First-principles data

Q: What does AFQMC on cohesion (against r²SCAN) give for Cs3HSe2O8 phase III?
A: The correction by AFQMC to the cohesive energy is 0.02 eV per atom.